DFT results

[r²SCAN+rVV10] Sr₂PdBi₃ (Pmm2): N(E_F) including spin-orbit coupling = 0.31 per eV per atom
[DFT-r2SCAN] La₆Pt₅Cu (P1̄): N(E_F) including spin-orbit coupling = 0.62 per eV per atom, E_coh with spin-orbit coupling = 5.35 eV per atom